gaseous CF3OH⁺ (doublet, cation of: trifluoromethanol) was studied in ωB97X-D3(BJ), where its Hirshfeld spin on C equals 0.01 and its OH group Hirshfeld spin population equals 0.96.